DFT results

Compound	Space group	Case	Method	Remark	Result	experiment
cubic NbRhCu4	F-43m	Fe_Rh defect, 1-in-4 replacement	DFT (r2SCAN)	-	density of states within about 0.4 eV of the Fermi energy 0.481 states/eV per atom; spin polarization near the Fermi level -14.39 %; net μ_spin per cell 0.957 μB; maximum site-projected spin moment 2.758 μB	-
rhombohedral SnGe6	R-3m	H_i (q = 0) defect, 42-site supercell, μ_Ge at the Ge-rich limit	DFT (r2SCAN)	-	formation energy E_f 1.37 eV	-
NiAu2In	-	(100) film, about 8 Å thick ({110} on the underlying tetragonal axes)	HSEsol	-	work function Φ 4.73 eV	-
triclinic Ga8Te2Se3S3	P1	V_Ga (q = 0) defect (site 5 of 8), 32-atom supercell	rMS-RPBEl	-	theoretical largest energy gap near the Fermi level 0.888 eV; theoretical energy of the lowest unoccupied state relative to the highest occupied state 0.000 eV	-
hexagonal HfZr2TiN4	P-6m2	-	DFT (r2SCAN)	-	cell volume per atom 11.3 Å3/atom	-
rhombohedral LiFeSnPbO6	R3	-	DFT (r2SCAN)	doubtful: the run may have ended in a false, metastable or unconverged electronic or spin state	formation energy from the elements -1.56 eV/atom	-
trigonal ScCuSe2	P3m1	Cd_Cu defect, 1-in-9 replacement	DFT (LDA)	-	theoretical largest energy gap near the Fermi level 0.668 eV; theoretical energy of the lowest unoccupied state relative to the highest occupied state 0.000 eV	-
ceria (CeO2)	Fm-3m	(1 1 1) slab, slab thickness = 9.3 Å	PBEsol+D3(BJ)+U	doubtful: it includes the strain energy of another functional's geometry	specific surface energy 1.25 J/m^2	CeO2 (Fm-3m): mean surface energy 1.16 J/m² (surface enthalpy, anhydrous surface, averaged over facets, calorimetry on nanoparticles)
MgZn2-type CaCd2	-	(10-10) slab, slab thickness = 5.1 Å	DFT (r2SCAN)	doubtful	density of states within about 0.2 eV of the Fermi energy 0.701 states/eV per atom	-
hexagonal GeSb4Te7	P-3m1	Sc substituting for Sb (site 1 of 2), 1 in 12	rVV10	doubtful	substitutional energy -2.41 eV	-
trigonal Nb10Sn7	P-31m	Cd_Sn defect (6-fold site), 1-in-14 replacement	HISS	-	density of states within about 0.4 eV of the Fermi energy 0.407 states/eV per atom	-
TiGa6	P63/mmc	neutral Ga-on-Ti antisite, 28-atom cell	hybrid DFT (HSE06)	-	density of states within about 0.4 eV of the Fermi energy 0.295 states/eV per atom	-